Computed values

Compound; Space group; Functional; Density [g/cm³]; Energy above competing phases [meV/atom]; Cohesive energy [eV/atom]; States at Fermi level [per eV per atom]
triclinic BiRuTaO₇; P1; r2SCAN+rVV10; 8.01; 58; 5.56; 0.11